| compound | symmetry | theory | mean imaginary part of the interband dielectric function from 800 to 2500 nm |
|---|---|---|---|
| In3ZnZr2 | Cmmm, No. 65 | r2SCAN | 23 |
| Ti4CuO2 | Cmcm | r2SCAN | 41 |
| In4IrLa2Rh | Amm2, No. 38 | r2SCAN | 25 |
| HfSbSc | I4/mmm, No. 139 | r2SCAN | 27 |
| AgGeS2 | Pmn21 | r2SCAN | 5.2 |
| Y5CuZn4 | P4/mmm | r2SCAN | 19 |
| Ru2NbIn | P4/mmm | r2SCAN | 20 |
| AuY6Zn5 | Cmmm, No. 65 | r2SCAN | 21 |
| Sc5CAs2 | Pbam | r2SCAN | 24 |
| GaS2Sc6Te3 | C2/m, No. 12 | r2SCAN | 10 |
| In2Se | Cmcm, No. 63 | r²SCAN+rVV10 | 22 |
| AlIn2Ir2PdZr3 | Amm2, No. 38 | r2SCAN | 26 |
| Mo4Nb2Si5 | Ibam, No. 72 | r2SCAN | 44 |
| Ge5Ru3Tb2 | Ibam, No. 72 | r2SCAN | 26 |
| YAu3Zn3 | R-3 | r2SCAN | 44 |
| ZrIr6Al5 | Cmmm | r2SCAN | 26 |